Simulation summary

## AlIn3NP3 in Cm, +2.4% shear strain between [100] and [010]
DFT (r2SCAN) results
remark: doubtful: the gap is so narrow that the bands may be crossed or inverted
calculated energy gap: 0.10 eV

## BiAlO3 in P4mm
hybrid DFT (HSE06) results
calculated energy gap: 2.97 eV

## Al2S3 (aluminium sulfide) in Pbcn
MACE-MPA-0 (machine-learned potential) results
lowest zone-center optical phonon frequency (negative if imaginary): 107.1 cm^-1

## Hf2V3Co in R-3m
SevenNet-0 (machine-learned potential) results
bulk modulus B_0: 162 GPa

## KNbTe2 in P-6m2
SCAN results
remark: doubtful
electron effective mass m*: 0.47 m₀

## Sc6Ga2O in Fm-3m
DFT (PBEsol) results
ν_H: 0.264
polycrystalline P-wave velocity: 5.903 km s⁻¹
polycrystalline transverse sound velocity: 3.341 km s⁻¹
θ_D^el: 422.0 K

## VMoN in P4/nmm
rVV10 results
volume per atom: 11.4 Å^3/atom

## Pt4S2Se5Te in P3m1, +0.5% biaxial strain in the (0001) plane
sX-LDA results
DOS within ~0.4 eV of E_F: 0.236 states/eV per atom

## ordered Si0.5Sn0.5 in Imm2, at 4 GPa
DFT (r2SCAN) results
longest center-to-vertex distance in the Si coordination polyhedron: 2.582 Å
relative change in volume ΔV/V_0: -5.849 %

## Ca3SSe2 in Immm
PET-OMAD-S (machine-learned potential) results
bulk modulus B_0: 53 GPa

## Pd2CuSn4 in R-3m, +1.8% shear strain between [0001] and [1-100]
HSEsol results
calculated energy gap: 0.00 eV

## Ga5P4Sb in I-4m2
DFT (PBEsol) results
elastic tensor component C13: 54.12 GPa
elastic tensor component C33: 119.8 GPa
elastic tensor component C44: 56.57 GPa
ν_H: 0.247
calculated Vickers hardness (empirical relation): 7.006 GPa
polycrystalline P-wave velocity: 5.502 km s⁻¹